Calculated properties

Calculations on cubic Ho3ScO6 (Ia-3, #206) with HSE06 with spin-orbit coupling where it matters, at 300 K (remark: without spin-orbit coupling) yield a density of states effective mass for electrons mde with the HSE06 hybrid functional of 0.59 m₀.
Calculations on perovskite lanthanum lutetium oxide with HSE06 with spin-orbit coupling where it matters, at 300 K yield a density of states effective mass for electrons mde with the HSE06 hybrid functional of 3.87 m₀.
Calculations on orthorhombic ordered Sn0.5Ge0.5O2 (Cmmm, #65) with HSE06 with spin-orbit coupling where it matters, at 300 K yield a density of states effective mass for electrons mde with the HSE06 hybrid functional of 0.24 m₀.
With HSE06 with spin-orbit coupling where it matters, at 300 K, we obtain for HfSnO4 (P2/c) (carriers: electrons) a density of states effective mass for electrons mde with the HSE06 hybrid functional of 0.49 m₀.
Calculations on wurtzite-derived Mg2PN3 with HSE06 with spin-orbit coupling where it matters, at 300 K yield a density of states effective mass for electrons mde with the HSE06 hybrid functional of 0.40 m₀.
Calculations on cubic double perovskite strontium aluminum tantalate with HSE06 with spin-orbit coupling where it matters, at 300 K yield a density of states effective mass for electrons mde with the HSE06 hybrid functional of 1.50 m₀.
Calculations on monoclinic ordered Ga0.125Al0.875N (Cm, #8) with HSE06 with spin-orbit coupling where it matters, at 300 K yield a density of states effective mass for electrons mde with the HSE06 hybrid functional of 0.30 m₀.
Calculations on triclinic PrBi7Ti6O24 (P1, #1) with HSE06 with spin-orbit coupling where it matters, at 300 K (remark: without spin-orbit coupling) yield a density of states effective mass for electrons mde with the HSE06 hybrid functional of 1.61 m₀.
Calculations on tetragonal PbTiO3 (P4mm) with HSE06 with spin-orbit coupling where it matters, at 300 K yield a density of states effective mass for electrons mde with the HSE06 hybrid functional of 3.23 m₀.
Calculations on pyrochlore yttrium pyrogermanate with HSE06 with spin-orbit coupling where it matters, at 300 K yield a density of states effective mass for electrons mde with the HSE06 hybrid functional of 0.34 m₀.
Calculations on orthorhombic TaVO5 (Pnma, #62) with HSE06 with spin-orbit coupling where it matters, at 300 K yield a density of states effective mass for electrons mde with the HSE06 hybrid functional of 0.72 m₀.
Calculations on monoclinic Zn2GeSiN4 (P21, #4) with HSE06 with spin-orbit coupling where it matters, at 300 K yield a density of states effective mass for electrons mde with the HSE06 hybrid functional of 0.29 m₀.
Calculations on monoclinic ZrSi2O6 (C2/c, #15) with HSE06 with spin-orbit coupling where it matters, at 300 K yield a density of states effective mass for electrons mde with the HSE06 hybrid functional of 14.48 m₀.
With HSE06 with spin-orbit coupling where it matters, at 300 K, we obtain for orthorhombic TiSnO4 (Cmmm, #65) a density of states effective mass for electrons mde with the HSE06 hybrid functional of 0.67 m₀.
With HSE06 with spin-orbit coupling where it matters, at 300 K, we obtain for cubic samarium dititanate (Sm2Ti2O7) (Fd-3m, #227) (remark: without spin-orbit coupling) a density of states effective mass for electrons mde with the HSE06 hybrid functional of 1.57 m₀.
Calculations on rhombohedral Ba3La4O9 (R3, #146) with HSE06 with spin-orbit coupling where it matters, at 300 K yield a density of states effective mass for electrons mde with the HSE06 hybrid functional of 0.56 m₀.
Calculations on zinc silicate phase IV (carriers: electrons) with HSE06 with spin-orbit coupling where it matters, at 300 K yield a density of states effective mass for electrons mde with the HSE06 hybrid functional of 0.38 m₀.
With HSE06 with spin-orbit coupling where it matters, at 300 K, we obtain for ordered inverse spinel zinc orthotitanate a density of states effective mass for electrons mde with the HSE06 hybrid functional of 1.68 m₀.
With HSE06 with spin-orbit coupling where it matters, at 300 K, we obtain for In2O3 (Pnma) a density of states effective mass for electrons mde with the HSE06 hybrid functional of 0.17 m₀.
With HSE06 with spin-orbit coupling where it matters, at 300 K, we obtain for trigonal AlGeO3 (P-31m, #162) a density of states effective mass for electrons mde with the HSE06 hybrid functional of 0.43 m₀.
Calculations on PrBi7Sn6O24 (P1) with HSE06 with spin-orbit coupling where it matters, at 300 K (remark: without spin-orbit coupling) yield a density of states effective mass for electrons mde with the HSE06 hybrid functional of 0.85 m₀.
With HSE06 with spin-orbit coupling where it matters, at 300 K, we obtain for monoclinic K2Re3S6 (C2/c, #15) (carriers: electrons) a density of states effective mass for electrons mde with the HSE06 hybrid functional of 2.70 m₀.
With HSE06 with spin-orbit coupling where it matters, at 300 K, we obtain for rhombohedral BiAlO3 (R3c) a density of states effective mass for electrons mde with the HSE06 hybrid functional of 1.02 m₀.
Calculations on wurtzite gallium(III) nitride with HSE06 with spin-orbit coupling where it matters, at 300 K yield a density of states effective mass for electrons mde with the HSE06 hybrid functional of 0.21 m₀.